DFT results

## aminated monoclinic HfO2(001), with 3.8 bridging NH2 and 3.8 bridging OH per nm², tetrakis(dimethylamido)hafnium adsorbed, 1.06 nm² cell
HSE06-D3(BJ)//r2SCAN+rVV10 results
remark: not checked against measurements; crowded by its periodic images; the slab has a lower form
molecular ΔE_ads (negative for binding): -1.67 eV

## clean TiN(100) surface, Mo(CO)6 adsorbed on a full inhibitor layer of acetic acid (bound by AcOH → C2H3O2* + ½ H2; 5.6 per nm²), slab cell with a surface area of 1.78 nm²
optB88-vdW//r2SCAN+rVV10 results
remark: not checked against measurements
molecular ΔE_ads (negative for binding): -0.62 eV